| compound | symmetry | case | theory | defect formation energy [eV] |
|---|---|---|---|---|
| hexagonal Sr₃MnN₃ | P6₃/m, #176 | point defect V_{N}[0], nitrogen chemical potential at its upper limit | r2SCAN meta-GGA | 2.69 |
| orthorhombic BaAu₃Ga₂ | Cmcm, #63 | point defect V_{Ga}[0], gallium chemical potential at its upper limit | r2SCAN meta-GGA | 1.00 |